Simulation summary

Formula & Space group & System & Functional & Result & lab value \\
\hline
N3NaSi2 & No. 144 & - & r2SCAN meta-GGA & density 3.21 g/cm³; energy above competing phases 210 meV/atom; cohesive energy 5.14 eV/atom & - \\
Ca3Hf2O7 & Cmc21 & - & r2SCAN meta-GGA & density 6.13 g/cm³; energy above competing phases 20 meV/atom; cohesive energy 6.80 eV/atom & - \\
CsCl-type AlFe & - & no spin & r2SCAN meta-GGA & density 5.99 g/cm³; cohesive energy 4.20 eV/atom; states at Fermi level 1.362 per eV per atom & AlFe (Pm-3m): density 5.56 g/cm³ \\
Pa2Si & No. 180 & - & r2SCAN meta-GGA & density 12.10 g/cm³; energy above competing phases 61 meV/atom; cohesive energy 6.16 eV/atom; states at Fermi level 1.48 per eV per atom & - \\